Computed values

Calculations on YCo3Ni2 (P6/mmm) with r2SCAN yield a width of hyperbolic range of 0.00 eV and a mean interband ε2 from 800 to 2500 nm of 49.